Computed values

[HLE17] GaIr₂Ta, (100) slab, film thickness ca. 8 Å, Miller indices {110} referred to the underlying tetragonal lattice (remark: doubtful): density of states within about 0.2 eV of the Fermi energy = 0.708 states/eV per atom